compound  system  theory  remark  solute segregation energy to the lowest-energy site from a substitutional site in bulk Mo (negative if bound) [eV]
Ru segregated at the Σ9 (114)[1-10] symmetric tilt grain boundary in bcc Mo  solute coverage of one atom per 0.84 nm²  RPBE  the same calculation in r2SCAN missed its lab check  -1.06